Calculated properties

orthorhombic ordered Cd₀.₅Hg₀.₅S₀.₅Se₀.₅ (Pmm2, no. 25), under biaxial strain of +2.4% in the (001) plane by HSE06 -> calculated direct band gap 0.792 eV
Ti3Nb2VN6 (Amm2), +1.5% biaxial strain in the (001) plane by r2SCAN -> longest V bond length in the first coordination shell 2.132 angstrom, strain component in the direction normal to (001) -0.830 %
hexagonal BN, uniaxial strain ε = +1.6% along [112̄0] by rev-vdW-DF2 -> strain energy per atom 5.722 meV per atom, uniaxial normal stress (compression negative) 12.92 GPa
tetragonal tin cadmium telluride SnCd₂Te₃ (I4/mmm, no. 139) by LDA -> electronic density of states near the Fermi level (within about 0.2 eV) 0.268 states/eV per atom
4H-SiC (P63mc), started as P63mc (form 1) by WC -> calculated bandgap energy 2.14 eV [expt.: band gap 3.26 eV (4H, 300 K)]
trigonal WTaSe₂Te₂ (P3m1, no. 156), under biaxial strain of -1.5% in the (0001) plane by PBE+D3(BJ) -> volume per atom 22.0 Å³ per atom
CoPd3Ge2Si2 (Pm) by PBE -> mean distance between the palladium site and the 10 closest atoms 2.703 angstrom
monoclinic ordered Zr₀.₂₅Ti₀.₇₅Si₀.₅Ge₀.₅ (Pm, no. 6) by revPBE -> heat of formation -0.67 eV atom⁻¹
rhombohedral ordered Ag₂S₀.₅Te₀.₅ (R3̄m, no. 166) by LDA -> volume per atom 20.9 Å³ per atom
rhombohedral barium iron hafnium oxide BaFe₂HfO₆ (R3, no. 146), under biaxial strain of +1% in the (101̄0) plane by PBE -> length of lattice vector c 14.70 angstrom, ρ_calc 6.759 g/cm3, nearest-neighbor distance averaged over all atoms 2.030 angstrom, smallest first-neighbour distance of oxygen 1.919 angstrom, longest O bond length in the first coordination shell 2.338 angstrom, strain component in the direction normal to (101̄0) -0.647 %
trigonal ordered Sn₀.₀₆₂₅Ge₀.₅₆₂₅Si₀.₃₇₅ (P3m1, no. 156) by PBE -> volume per atom 23.2 Å³ per atom
orthorhombic silver thallium selenide AgTlSe (Pnma, no. 62) by LDA (remark: doubtful: the gap is so narrow that the bands may be inverted) -> electron effective mass 0.16 m₀